According to r2SCAN ΔSCF, the metal atom (of those within 4 Å) whose 1s level changes most at interstitial H (charge +1) in a-In2O3 (remark: not checked against measurements; a learned potential made the glass; some sites aren't minima in HSE06; some sites include a lasting rearrangement of the glass) has a 1-sigma scatter of the In 3d core-electron binding energy shift (ΔCEBE) across 29 sites where the atom concerned is indium of 0.24 eV.